The reaction InCH3(g) + H* → InH(CH3)* (insertion in a surface bond) at a surface P atom on GaP(001)-(2×2), H-covered (one H on each dimer, 1.18 nm² cell) was studied in r2SCAN+rVV10, where its R(In-P) in the transition-state geometry, new bond equals 3.58 Å, its R(In-H) in the transition-state geometry, new bond equals 1.89 Å, its d(P–H) at the TS (bond cleaved) equals 1.85 Å and its lower bound on the size of the imaginary frequency along the reaction coordinate at the TS equals 234 cm-1.